Formula & Symmetry & Method & Remark & Result \\
\hline
Ti2Co3Zn & R-3m & SevenNet-l3i5 (machine-learned potential) & - & shear modulus (Hill average) 62.11 GPa; Young's modulus (Hill average) 168.1 GPa; elastic constant C11 297.7 GPa; elastic constant C12 138.6 GPa; elastic constant C13 140.9 GPa; elastic constant C33 283.1 GPa \\
ZrSeTe & Cm & TM & doubtful: it includes the strain energy of another functional's geometry & formation energy -1.16 eV per atom \\